Calculated properties

At the r2SCAN with HSE06 band edges level, a Ru atom occupying a Ti lattice site in rhombohedral PZT 50/50 [R3m] (in the growth that favours it most, with chemical potentials relative to the elements of 0 eV for Ru and -6.58 eV for Ti) (remark: not checked against measurements) shows a defect formation energy ΔH_D,q (q = +4, E_F = E_V) of -2.57 eV, a defect formation energy ΔH_D,q (q = +3, E_F = E_V) of -2.24 eV, a defect formation energy ΔH_D,q (q = +2, E_F = E_V) of -1.82 eV, a defect formation energy ΔH_D,q (q = +1, E_F = E_V) of -1.39 eV, a defect formation energy ΔH_D,q (q = 0, E_F = E_V) of 0.46 eV and a defect formation energy ΔH_D,q (q = -1, E_F = E_V) of 2.74 eV. According to r2SCAN with HSE06 band edges, the Zn interstitial in alpha-aluminum trifluoride (in the growth that favours it most, with chemical potentials relative to the elements of 0 eV for Zn) (remark: a lower state may be missing; an unsure finite-size correction; not checked against measurements) has a defect formation energy ΔH_D,q (q = +2, E_F = E_V) of -8.68 eV and an energy of defect formation with the Fermi level at the gap centre of 1.84 eV. At the r2SCAN with HSE06 band edges level, the B interstitial in baddeleyite-type hafnium dioxide (in the growth that favours it most, with chemical potentials relative to the elements of -0.17 eV for B) (remark: a lower state may be missing; not checked against measurements) shows a defect formation energy ΔH_D,q (q = +3, E_F = E_V) of -7.70 eV, a defect formation energy ΔH_D,q (q = +2, E_F = E_V) of -3.28 eV, a defect formation energy ΔH_D,q (q = +1, E_F = E_V) of -0.28 eV, a defect formation energy ΔH_D,q (q = 0, E_F = E_V) of 4.53 eV, a defect formation energy ΔH_D,q (q = -1, E_F = E_V) of 9.15 eV and an energy of defect formation with the Fermi level at the gap centre of 0.82 eV. At the r2SCAN+rVV10 with HSE06 band edges level, a Ni atom occupying a Ga lattice site in zincblende gallium antimonide (in the growth that favours it most, with chemical potentials relative to the elements of -0.53 eV for Ni and -0.37 eV for Ga) (remark: an unsure finite-size correction; not checked against measurements) shows a defect formation energy ΔH_D,q (q = 0, E_F = E_V) of 1.71 eV, a defect formation energy ΔH_D,q (q = -2, E_F = E_V) of 2.54 eV and a defect formation energy ΔH_D,q (q = -3, E_F = E_V) of 3.73 eV. At the r2SCAN with HSE06 band edges level, a Ru atom occupying a Ta lattice site in ferroelectric lithium tantalate [R3c] (in the growth that favours it most, with chemical potentials relative to the elements of -1.39 eV for Ru and -8.51 eV for Ta) (remark: not checked against measurements) shows a defect formation energy ΔH_D,q (q = -3, E_F = E_V) of 11.54 eV and an energy of defect formation with the Fermi level at the gap centre of 0.59 eV. According to r2SCAN with HSE06 band edges, the H interstitial in cubic cadmium(II) sulfide [F-43m] (in the growth that favours it most, with chemical potentials relative to the elements of -0.71 eV for H) (remark: not checked against measurements) has a defect formation energy ΔH_D,q (q = +1, E_F = E_V) of 0.15 eV, a defect formation energy ΔH_D,q (q = -1, E_F = E_V) of 4.23 eV and an energy of defect formation with the Fermi level at the gap centre of 1.20 eV. At the r2SCAN with HSE06 band edges level, the F interstitial in sphalerite zinc(II) selenide (in the growth that favours it most, with chemical potentials relative to the elements of -3.05 eV for F) (remark: a lower state may be missing; not checked against measurements) shows a defect formation energy ΔH_D,q (q = +1, E_F = E_V) of 1.59 eV, a defect formation energy ΔH_D,q (q = -1, E_F = E_V) of 2.20 eV and an energy of defect formation with the Fermi level at the gap centre of 0.99 eV. At the HSE06 hybrid DFT level, As on N's site in wurtzite AlN [P63mc] (with the pure elements as reservoirs) (remark: an unsure finite-size correction; not checked against measurements) shows a defect formation energy ΔH_D,q (q = +6, E_F = E_V) of 2.37 eV.